DFT results

CaAu$_{3}$P$_{2}$ [P6$_{3}$/mmc, #194] by DFT-PBEsol => magnetization M 0.0 μB per atom